DFT results

- WGeSi (110) (I4mm), 9.2 Å film: GGA-PBE density of states within about 0.2 eV of the Fermi energy 0.591 states/eV per atom
- TiTaRe2 (110) (Fm-3m), 4.5 Å film: GGA-PBE density of states within about 0.2 eV of the Fermi energy 1.195 states/eV per atom
- YPb3 (111) (Pm-3m), 17.0 Å film: LDA (VWN) (remark: doubtful) density of states within about 0.2 eV of the Fermi energy 0.754 states/eV per atom
- AgPb, (110) surface slab, about 13 Å thick, with Hg for the outermost Ag: BLYP density of states within about 0.2 eV of the Fermi energy 0.506 states/eV per atom